Simulation summary

CuAu-ordered Ga2AsP (P-4m2)
functional: PBEsol
ΔH_mix relative to GaP (F-43m) and GaAs (F-43m): 6.942 meV atom⁻¹

Ga4As3P (P-43m)
functional: LDA
ΔH_mix relative to GaP (F-43m) and GaAs (F-43m): 5.671 meV atom⁻¹